| formula | space group | case | functional | remark | result | experiment |
|---|---|---|---|---|---|---|
| (11-20) Mg2CdZnO4 surface | P3m1, #156 | 6.7 Å thick | PBE | - | mean distance to the nearest neighbour 1.959 Å; distance between the film's outermost nuclei 5.620 Å; shortest distance between two atoms 1.883 Å | - |
| MgSb2O6 | P42/mnm | - | SevenNet-l3i5 (machine-learned potential) | - | bulk modulus 161 GPa | - |
| (0001) Mn3Ga surface | P63/mmc, #194 | 8.1 Å thick | LDA | - | mean distance to the nearest neighbour 2.350 Å; distance between the film's outermost nuclei 6.656 Å; shortest distance between two atoms 2.263 Å | - |
| NiCdSn2 | - | thin (10-10)-oriented layer, thickness t ≈ 7 Å (ordered-cell indices), Ge substitution at the outermost Sn sites | PBE | - | theoretical band gap 0.00 eV | - |
| Al4SbAs2P | P-42m, #111 | - | GFN1-xTB (tight binding) | - | bulk modulus 70 GPa | - |
| Hf2V2GeSi | P4mm, #99 | molybdenum substituting for vanadium (Mo(V)), 1/8 substitution | PBEsol | - | lattice constant a 3.648 Å; lattice constant c 7.170 Å; mean distance from the doped site to its 8 nearest neighbours 2.592 Å; change in volume per atom 0.618 % | - |
| Ag2O | P42/nnm, #134 | platinum substituting for silver (Pt(Ag)), -0.8% biaxial strain in the (001) plane, 1/16 doping | PBEsol | - | substitution energy 0.76 eV | - |
| InGaSSe | R3m, #160 | two-dimensional structure, 2 monolayers | PBE+D3(BJ) | - | theoretical smallest direct gap 1.281 eV | - |
| (11-20) ordered Mg0.5Cd0.5Te surface | R3m, #160 | 4.6 Å thick | PBEsol | - | mean distance to the nearest neighbour 2.724 Å; distance between the film's outermost nuclei 2.796 Å; shortest distance between two atoms 2.720 Å | - |
| brucite MgH2O2 | P-3m1, #164 | two-dimensional structure, 1L | r2SCAN+D4 | - | ionization potential 4.82 eV | - |
| IrPtAl2 | P4/mmm | - | LDA | - | density of states within about 0.2 eV of the Fermi level 0.242 states/eV per atom; mean Fermi velocity 8.576 10⁵ m/s | - |
| Pb3SnS4 | P4/mmm | - | PBEsol0 | - | theoretical band gap 0.98 eV | - |
| (11-20) MoN surface | P63/mmc, #194 | 5.7 Å thick | PBE | - | theoretical band gap 0.00 eV | bulk MoN (hexagonal, ordered, P63mc): band gap 0 eV (a metal, no gap) |
| InOBr | Pmmn, #59 | two-dimensional structure, 2 monolayers | PBE+D3(BJ) | - | ionization potential 7.17 eV | - |
| ordered Ge0.375Si0.625 | P1, #1 | - | PBEsol | - | theoretical gap between filled and empty levels 0.183 eV | - |
| rock-salt TiC | Fm-3m | (001) surface, 8.6 Å film | WC | doubtful: it includes the strain energy of another functional's geometry | surface energy 1.92 J/m² | TiC (Fm-3m): mean surface energy 1.19 J/m² (polycrystal) |
| Zn4SSeTe2 | P3m1, #156 | - | PBEsol | - | formation energy -0.52 eV per atom | - |
| cubic Li3Bi | - | neutral bismuth monovacancy (V(Bi)), 32-atom supercell | PBE | doubtful: the moment doesn't fit the electron count, so bands are partly filled on this k-mesh | net spin moment of the cell 0.555 μB; largest spin moment on one atom 0.007 μB | - |
| (11-20) HfTaNb2N4 surface | P3m1, #156 | 4.5 Å thick | PBEsol | doubtful: it includes the strain energy of another functional's geometry | surface energy 2.86 J/m² | - |
| ZrWAlC | P-6m2, #187 | tantalum substituting for zirconium (Ta(Zr)), 1/8 substitution | r²SCAN | - | density of states within about 0.4 eV of the Fermi level 0.468 states/eV per atom | - |
| wurtzite InN | P63mc | (10-10) surface, 15.5 Å film | PBEsol | - | ionization potential 5.22 eV | - |
| (11-20) CdZnSeTe surface | P3m1, #156 | 4.3 Å thick | PBE | - | ionization potential 5.77 eV | - |
| ZnInAlO4 | Imma, #74 | - | PBEsol | - | volume 11.1 Å³ per atom | - |
| ScGa2AlO6 | R3, #146 | tin substituting for aluminum (Sn(Al)), 1/4 substitution | PBEsol | - | substitution energy 5.90 eV | - |